Calculated properties

According to PET-MAD-S 1.6 (machine-learned potential), GeSi9 [Cm] has a wavenumber of the lowest-lying optical phonon at the Brillouin zone centre (negative if imaginary) of 110.1 1/cm. At the PET-OMAD-S (machine-learned potential) level, AlGaNP [P3m1] (biaxially strained by -3% in the (10-10) plane) shows a wavenumber of the lowest-lying optical phonon at the Brillouin zone centre (negative if imaginary) of 102.1 1/cm. According to DFT (PBEsol), InN3ScY [Imm2] has a wavenumber of the lowest-lying optical phonon at the Brillouin zone centre (negative if imaginary) of 119.9 1/cm, an orientationally averaged electronic relative permittivity εr,∞ of 9.543 and a n_avg (long-wavelength limit, mean over directions) of 3.089. According to PET-OMAD-S (machine-learned potential), a freestanding sheet of indium monotelluride (strained -1% along both in-plane axes) has a wavenumber of the lowest-lying optical phonon at the Brillouin zone centre (negative if imaginary) of 28.70 1/cm.